DFT results

crystal & space group & system & method & calculated widest band gap in the vicinity of the Fermi level [eV] & calculated energy of the lowest unoccupied state relative to the highest occupied state [eV] \\
\hline
triclinic Cr1 O12 Te1 W2 & P1, No. 1 & neutral vacancy on the oxygen sublattice (site 10 of 12), calculated in a cell of 32 atoms & HSE & 2.417 & 2.417 \\